Computed values

GGA-PBEsol predicts that a substitutional vanadium impurity at the Nb site in ordered Ta<sub>0.75</sub>Nb<sub>0.25</sub>Mo [P4/mmm] (site fraction 1/4) has a density of states within about 0.4 eV of the Fermi level of 0.695 states/eV per atom. r2SCAN+D3(BJ) gives a neutral Ti vacancy (site 1 of 3) in Ti5Ta2Pd [Fmm2] (32-atom cell) a density of states within about 0.4 eV of the Fermi level of 1.257 states/eV per atom. GGA-PBEsol gives a neutral Ti vacancy (site 3 of 3) in HfTi5N4 [P-1] (30-atom cell) a density of states within about 0.4 eV of the Fermi level of 0.560 states/eV per atom. r2SCAN+D3(BJ)-ATM+SOC gives 4Hb-TaS2 [P63/mmc] a density of states within about 0.4 eV of the Fermi level of 0.502 states/eV per atom.